With r²SCAN+U, we obtain for rhombohedral MnZrO3 in R3c a Λ_50 (r2SCAN+U phonon BTE, 300 K) of 47.8 nm and a Γ_4ph/Γ_total of heat-carrying phonons at 300 K (r2SCAN+U, BTE) of 7.2 %.

Calculations on orthorhombic CuP3O9 in P212121 with r²SCAN+U yield a Λ_50 (r2SCAN+U phonon BTE, 300 K) of 50.2 nm and a Γ_4ph/Γ_total of heat-carrying phonons at 300 K (r2SCAN+U, BTE) of 13.8 %.